Calculated properties

Task: estimate the PBEsol result for Sn$_{3}$Lu$_{5}$ (P6$_{3}$/mcm).
Answer: lattice constant a 8.644 Å and lattice constant c 6.274 Å

Task: estimate the r²SCAN result for a Pd-for-Pt substitution (Pd$_\text{Pt}$) (next to 1 Al, 7 Pt and 4 Zn) in AlZn$_{2}$Pt$_{5}$ (Pbam) (1 in 20).
Answer: lattice constant a 5.412 Å, lattice constant b 10.63 Å, lattice constant c 4.029 Å, mean distance from the doped site to its 12 nearest neighbours 2.757 Å and change in volume per atom -0.117 %